Calculated properties

Within DFT (r2SCAN), an O atom (bonded to 1 In, 1 Ga and 2 Zn; 3.72 Å from the defect) at interstitial H (charge -1; as a hydroxyl; nearest metals Zn at 2.3 Å, Ga at 2.4 Å, Zn at 2.6 Å, Ga at 2.7 Å and Zn at 2.7 Å) in InGaZnO4 (amorphous) (remark: such values missed their lab check; a learned potential made the glass; the structure isn't a minimum in HSE06; it may ionize in a larger cell; metals trap two of the electrons, and in HSE06 such forms are almost never as stable as charge +1; includes a lasting rearrangement of the glass) is found to have a ¹⁷O quadrupolar coupling constant C_Q of 1.89 MHz and a quadrupolar asymmetry of 0.64.